First-principles data

- Au$_{4}$BaSi$_{2}$ (space group No. 65): r2SCAN ε$_{1}$ at 633 nm 1.0, imaginary part of the dielectric constant at a wavelength of 633 nm 17
- Nb$_{4}$SrO$_{6}$ (space group No. 123): r2SCAN ε$_{1}$ at 633 nm 2.0, imaginary part of the dielectric constant at a wavelength of 633 nm 13
- TiInCuS$_{4}$ (space group No. 74): r2SCAN ε$_{1}$ at 633 nm 2.9, imaginary part of the dielectric constant at a wavelength of 633 nm 8.0
- Al$_{2}$ZnPt$_{2}$ (space group No. 127): r2SCAN ε$_{1}$ at 633 nm -6.3, imaginary part of the dielectric constant at a wavelength of 633 nm 21
- Ni2Si (space group P-62m): r2SCAN ε$_{1}$ at 633 nm -2.9, imaginary part of the dielectric constant at a wavelength of 633 nm 21
- Cu$_{2}$La$_{3}$Ge$_{3}$ (space group No. 63): r2SCAN ε$_{1}$ at 633 nm 4.0, imaginary part of the dielectric constant at a wavelength of 633 nm 18
- Ti3TaAl2C2 (space group P3m1): r2SCAN ε$_{1}$ at 633 nm 4.7, imaginary part of the dielectric constant at a wavelength of 633 nm 15
- Ga$_{3}$CuNi$_{5}$ (space group No. 193): r2SCAN ε$_{1}$ at 633 nm -5.9, imaginary part of the dielectric constant at a wavelength of 633 nm 11
- InRh$_{2}$Y$_{6}$ (space group No. 71): r2SCAN ε$_{1}$ at 633 nm -0.66, imaginary part of the dielectric constant at a wavelength of 633 nm 18
- Mg$_{5}$SrBa$_{6}$ (space group No. 71): r2SCAN ε$_{1}$ at 633 nm -3.8, imaginary part of the dielectric constant at a wavelength of 633 nm 8.7
- BiSc$_{6}$As$_{2}$Se$_{3}$ (space group No. 12): r2SCAN ε$_{1}$ at 633 nm 5.6, imaginary part of the dielectric constant at a wavelength of 633 nm 7.3
- In$_{2}$Mg$_{5}$ (space group No. 63): r2SCAN ε$_{1}$ at 633 nm -33, imaginary part of the dielectric constant at a wavelength of 633 nm 26